Calculated properties

We ran r²SCAN+rVV10 on the reaction SiH2Cl2(g) → SiH2Cl* + Cl* (dissociative adsorption) at the two atoms of one dimer (bare Si and bare Si) on 2×1-reconstructed Si(001), otherwise Cl-terminated (2.36 nm² supercell) and found that its length of the new Si-Si bond in the product is 2.37 Å and its length of the new Cl-Si bond in the product is 2.06 Å.